monoclinic Co2FeTe4 [C2/m], at a pressure of 10 GPa by WC => theoretical Eg 0.0 eV
rhombohedral AlGa2LuS6 [R3] by HSE06@PBE => theoretical Eg 2.0 eV
tetragonal MgKP [P4/nmm], (110) plane strained biaxially by -3% by PBEsol => lowest optical phonon frequency at Γ (imaginary shown as negative) 104.1 cm-1, mean high-frequency relative permittivity 6.075, long-wavelength index of refraction (isotropic average) 2.465
monoclinic WCa2N2 [C2/m], (100) plane strained biaxially by +3% by SevenNet-0 (machine-learned potential) => volume per atom 17 Å³/atom